DFT results

| formula | system | method | C_Q(⁶⁹Ga) [MHz] | net unpaired spin inside the atomic Voronoi polyhedron [electrons] |
|---|---|---|---|---|
| gallium nitride | complex formed by manganese at the gallium position and lithium at the gallium position (Mn_{Ga}–Li_{Ga}), charge 0, spin 1, about Cs symmetry, nucleus: Ga with 4 N at 1.93 to 2.02 Å, 3.19 Å from the atom with the most spin | DD-PBE0 on HSE06 geometries | 20.7 | 0.006 |